DFT results

With rev-vdW-DF2, we obtain for SiI3OC(CH3)(CHC(CH3)(O)) adsorbed on Si-terminated MnP-type RhSi(011) (axes b < a < c) (remark: a lower, chelated state may have been missed) an O–Si bond length in the adsorbate of 1.61 Å and a longest silicon-iodine bond length in the adsorbate of 2.53 Å.

Calculations on SiHOC(CH<sub>3</sub>)(CHC(CH<sub>3</sub>)(O))* on Si-terminated PtSi(011) (b < a < c setting) with rev-vdW-DF2 yield an O–Si bond length in the adsorbate of 1.67 Å and a Si–H bond length in the adsorbate of 1.49 Å.